## beta-trisilicon tetranitride in P6₃/m, Cᵢ, charge +1, spin 1/2, about C1 symmetry, nucleus: N with 3 Si at 1.71 to 1.73 Å, 2.77 Å from the atom with the most spin
DD-PBE0 on HSE06 geometries results
isotropic ¹⁴N hyperfine coupling a: 6.15 MHz
axial ¹⁴N hyperfine coupling b (A∥ = a + 2b): 1.24 MHz
quadrupole coupling eQVzz/h of ¹⁴N: -2.10 MHz
net spin on the atom (in its Voronoi cell): 0.022 electrons